Computed values

r2SCAN predicts that the Mössbauer hyperfine parameters of 193Ir in Ir3FeZr8 (C222) has an average isomer shift relative to Ir metal of 2.48 mm/s.

r2SCAN predicts that the 193Ir Mössbauer spectrum of HfIrIn (P-62m) has an average isomer shift relative to Ir metal of 0.37 mm/s.